Simulation summary

Hf₂GaSb₃ (111) surface (P-4m2, no. 115) by r²SCAN+rVV10 => surface energy γ 1.28 J/m^2
CsCl-type LiAg (110) surface by DFT-r2SCAN => surface energy γ 0.70 J/m^2
KNF₅ (11-1) surface (P-1, no. 2) by DFT-r2SCAN (remark: perhaps lowered by a distortion) => surface energy γ 0.20 J/m^2
CuAgAu₂ (102) surface (P4/mmm, no. 123) by DFT (LDA) => surface energy γ 1.29 J/m^2
HfNi₄Pd (331) surface (F-43m, no. 216), no spin by DFT-PBEsol => surface energy γ 2.65 J/m^2
BaPtAs (110) surface (P2₁3, no. 198) by DFT-r2SCAN => surface energy γ 0.69 J/m^2
Fe₂Co₃Al (10-12) surface (P-3m1, no. 164) by DFT-r2SCAN => surface energy γ 2.61 J/m^2
KOs₂O₆ (101) surface (P-1, no. 2) by r²SCAN+rVV10 => surface energy γ 0.86 J/m^2
Ta₂Se (0001) surface (P-3m1, no. 164) by optB86b-vdW => surface energy γ 0.23 J/m^2
Hf₂CuSi₂ (20-1) surface (C2/m, no. 12) by DFT-r2SCAN => surface energy γ 1.88 J/m^2
InAsSe (Pnma), (001) surface by r²SCAN+rVV10 => surface energy γ 0.19 J/m^2
Cd2Ge2AsP3 (C2), (201) surface by DFT-r2SCAN => surface energy γ 0.74 J/m^2
CePd₂In₆Sn (001) surface (I4/mmm, no. 139) by RPBE => surface energy γ 0.59 J/m^2
Sr-åkermanite (Sr₂MgSi₂O₇) (P-42₁m, no. 113), (102) slab by DFT-r2SCAN (remark: perhaps lowered by a distortion) => surface energy γ 1.15 J/m^2
NbNi₁₂Ga₃ (114) surface (P4/mmm, no. 123) by DFT-r2SCAN => surface energy γ 2.04 J/m^2
3R-NbS₂ (11-20) surface by r²SCAN+rVV10 => surface energy γ 1.41 J/m^2
ordered RhIn₀.₇₅Ga₀.₂₅ (111) surface (P4/mmm, no. 123) by DFT-r2SCAN => surface energy γ 1.49 J/m^2
PdAg3 (I4/mmm), (112) surface by DFT-r2SCAN => surface energy γ 1.04 J/m^2
Ca3SnSi2O9 (P21/c), (100) surface by DFT-r2SCAN => surface energy γ 1.18 J/m^2
VFeAs2 (Pbcn), (110) surface by DFT-r2SCAN => surface energy γ 1.12 J/m^2
Zr₂₄RuW₇N₄₈ (021) surface (Cm, no. 8) by DFT-r2SCAN => surface energy γ 1.00 J/m^2
Hf₃TiN (11-1) surface (C2/m, no. 12) by DFT-r2SCAN => surface energy γ 2.03 J/m^2
Sc₂MgO (10-11) surface (P6₃/mmc, no. 194) by DFT-r2SCAN => surface energy γ 1.18 J/m^2
Sr₃SiO₅ (101) surface (I4/mcm, no. 140) by DFT-r2SCAN (remark: may be polar) => surface energy γ 1.38 J/m^2
Sc₂NiSi₃ (102) surface (Amm2, no. 38), no spin by DFT-r2SCAN (remark: perhaps lowered by a distortion) => surface energy γ 0.14 J/m^2
LaCu₅Sn (010) surface (Pnma, no. 62) by DFT-r2SCAN => surface energy γ 1.24 J/m^2
Gd₂₄Ga₇BO₄₈ (021) surface (Cm, no. 8) by DFT-r2SCAN => surface energy γ 1.06 J/m^2
Ta₅Ge₃ (111) surface (I4/mcm, no. 140) by DFT-r2SCAN => surface energy γ 2.16 J/m^2
Ba₂Mg₂Al₁₅ (0001) surface (R-3m, no. 166) by DFT-r2SCAN => surface energy γ 0.73 J/m^2
YFe₂B₂ (104) surface (I4/mmm, no. 139) by DFT-r2SCAN => surface energy γ 2.16 J/m^2
hexagonal Tb(OH)3 (P63/m), (11-20) surface by DFT-r2SCAN => surface energy γ 0.45 J/m^2
TbCu₃Te₃ (100) surface (Pnnm, no. 58) by DFT-r2SCAN => surface energy γ 0.43 J/m^2